Crystal  Case  Theory  Remark  Result
RhCl(PF3)2* → RhCl(PF3)* + PF3* on CO-precovered Rh(211) (7.3 CO/nm²)  1.78 nm² surface supercell  harmonic transition-state theory on RPBE//rev-vdW-DF2  may be too fast, as any rise to the separated fragments isn't counted  log10 of the reactive uptake coefficient at 300 °C, excluding site blocking by the layer -6.7
reaction MoH2(EtCp)2* → MoH(EtCp)2* + H* on Mo(110) precovered with 9.1 O per nm²  1.75 nm² surface supercell  harmonic transition-state theory on RPBE//rev-vdW-DF2  may be too fast, as any rise to the separated fragments isn't counted  log10 of the reactive uptake coefficient at 300 °C, excluding site blocking by the layer -2.8
Ru(chd)(CO)3* → Ru(cyclo[CH2CHCHCHCHCH])(CO)3* + H* on Ru(10-15) with 5.9 CO nm⁻² preadsorbed  1.69 nm² cell, chd: 1,3-cyclohexadiene  harmonic transition-state theory on r²SCAN+rVV10//rev-vdW-DF2  the same calculation in rev-vdW-DF2 missed its lab check on clean surfaces' barriers; the barrier may be far too high, as the path may not begin at the reactant's lowest pose; any barrier to entering the layer is left out  log10 of the reactive uptake coefficient at 300 °C, excluding site blocking by the layer 0.0
hydrogen loss from adsorbed SiH2I2 (SiH2I2* → SiHI2* + H*) on the Si-terminated C54-TiSi2(111) slab carrying 3.7 preadsorbed N(CH3)2/nm²  1.36 nm² surface supercell  harmonic transition-state theory on r²SCAN+rVV10//rev-vdW-DF2  the same calculation in rev-vdW-DF2 missed its lab check on clean surfaces' barriers  log10 of the reactive uptake coefficient at 300 °C, excluding site blocking by the layer -8.9
the reaction Ir(cod)(Cp)* → Ir(Cp)* + cod* on Ir(211) precovered with 5.5 H per nm²  1.82 nm² cell, cod: 1,5-cyclooctadiene  harmonic transition-state theory on r²SCAN+rVV10//rev-vdW-DF2  the same calculation in rev-vdW-DF2 missed its lab check on clean surfaces' barriers; the barrier may be far too high, as the path may not begin at the reactant's lowest pose; DFT didn't follow the whole path; may be too fast, as any rise to the separated fragments isn't counted  log10 of the reactive uptake coefficient at 300 °C, excluding site blocking by the layer 0.0
the reaction Al(N(CH3)2)2(EtCp)* → Al(N(CH3)2)(EtCp)* + N(CH3)2* on Al-terminated NiAl(100)  -  harmonic transition-state theory on rev-vdW-DF2  this method missed its lab check on barriers  log10 of the fraction of gas-phase collisions with the surface that lead to reaction at 300 °C 0.0
elementary step SiH3N(CH3)2* → SiH2N(CH3)2* + H* on the Si termination of NbSi2(10-12) at 16.3 nm⁻² F precoverage  1.53 nm² surface supercell  harmonic transition-state theory on rev-vdW-DF2  this method missed its lab check on clean surfaces' barriers; the layer has a lower arrangement that the search missed; the surface itself rearranges; the layer rearranges into a higher form than its reference, and a lower one may exist; may include a further rebuilding of the surface; may be too fast, as any rise to the separated fragments isn't counted  log10 of the reactive uptake coefficient at 300 °C, excluding site blocking by the layer -8.3
the reaction AlH3(N(CH3)3)* → AlH3* + N(CH3)3* on Al-terminated Al3Ti(110) precovered with 7.1 CH3 per nm²  1.4 nm² cell  harmonic transition-state theory on r²SCAN+rVV10//rev-vdW-DF2  the same calculation in rev-vdW-DF2 missed its lab check on clean surfaces' barriers; the layer has a lower arrangement that the search missed; the search may have missed a lower arrangement of the layer; the layer is metastable; may be too fast, as any rise to the separated fragments isn't counted  log10 of the reactive uptake coefficient at 300 °C, excluding site blocking by the layer 0.0
cleavage of SiH2I2* into SiH2I* and I* on the (111) face of Ni/Si-terminated NiSi predosed with 1.9 acac per square nanometre  1.54 nm² cell, acac: acetylacetonate  harmonic transition-state theory on rev-vdW-DF2  this method missed its lab check on clean surfaces' barriers; any barrier to entering the layer is left out; no saddle was found on the path  log10 of the reactive uptake coefficient at 300 °C, excluding site blocking by the layer -0.1
reaction CH4* → CH3* + H* on Si-terminated tetragonal MoSi2(112) precovered with 6.5 CH3 per nm²  1.24 nm² surface supercell  harmonic transition-state theory on RPBE//rev-vdW-DF2  the layer has a lower arrangement that the search missed; the surface itself rearranges; may include a further rebuilding of the surface  log10 of the reactive uptake coefficient at 300 °C, excluding site blocking by the layer -25.5